Simulation summary

A neutral O interstitial in Y2Pt8P in Cm (33-atom cell, from the pure elements) was studied in SevenNet-0 (machine-learned potential), where its formation energy equals -1.4 eV. Within r2SCAN meta-GGA, a neutral vacant Ti site (Va_Ti) (next to 4 Cu, 4 Ti and 4 Zn) in intermetallic Ti3CuZn2 in #123 (24-atom supercell, elemental reference states) is found to have a formation energy of 2.2 eV. Within HSE06 hybrid DFT, a neutral vacant Sc site (Va_Sc) in intermetallic MgSc2In in #63 (32-atom supercell, elemental reference states) (remark: doubtful: it includes the strain energy of another functional's geometry) is found to have a formation energy of 1.5 eV. Within HSE06 hybrid DFT, a neutral Hg-on-Cl antisite (Hg_Cl) (site 2 of 3) in Hg2AsCl2 in #12 (40-atom supercell, elemental reference states) (remark: doubtful: it includes the strain energy of another functional's geometry) is found to have a formation energy of 2.2 eV. Neutral interstitial H (H_i) in lithium titanium nitride (Li2TiN2) in #164 (45-atom supercell, elemental reference states) was studied in r2SCAN meta-GGA, where its formation energy equals 2.3 eV. Within BEEF-vdW, a neutral In vacancy (site 2 of 4) in In2GaP2As in Pm (24-atom cell, from the pure elements) (remark: doubtful: it includes the strain energy of another functional's geometry) is found to have a formation energy of 3.4 eV. The neutral N self-interstitial (N_i) in KH2N in #18 (32-atom supercell, elemental reference states) was studied in PET-OMat-S (machine-learned potential) (remark: doubtful: it relaxed to a cell whose proportions differ from the given one's by over 8%), where its formation energy equals 1.5 eV. Neutral interstitial Li (Li_i) in TlGeVCl6 in #149 (27-atom supercell, elemental reference states) was studied in WC (remark: doubtful: it includes the strain energy of another functional's geometry), where its formation energy equals -2.4 eV. Within GGA-PBEsol, neutral interstitial H (H_i) in intermetallic CaIrSn3 in #107 (25-atom supercell, elemental reference states) is found to have a formation energy of -0.2 eV. A neutral vacant Nb site (Va_Nb) (site 3 of 5) in ordered Ta0.125Nb0.875As0.125P0.875 in #3 (32-atom supercell, elemental reference states) was studied in rev-vdW-DF2 (remark: doubtful: it includes the strain energy of another functional's geometry), where its formation energy equals 4.2 eV. Within N12, a neutral Hg vacancy in Cu2HgSiSe4 in I-42m (32-atom cell, from the pure elements) (remark: doubtful: it includes the strain energy of another functional's geometry) is found to have a formation energy of 1.0 eV. Within DFT-LDA, a neutral vacant In site (Va_In) (site 3 of 3) in ordered In0.375Ga0.625Sb in #156 (48-atom supercell, elemental reference states) (remark: doubtful: it includes the strain energy of another functional's geometry) is found to have a formation energy of 2.2 eV.